| crystal | symmetry | system | theory | remark | classical activation energy for electron capture at charge +1, from the CC diagram [eV] |
|---|---|---|---|---|---|
| wurtzite GaN | P63mc | O on N's site next to a vacancy of Ga, net spin 1 μB at charge +1 and 2 μB at charge 0 | HISS | the spin is unsure; may be a broken-symmetry spin state; the carrier's state changes on the way, so the curve is extrapolated; from an extrapolated curve; such barriers missed their lab check, and real ones can be far lower | 1.52 |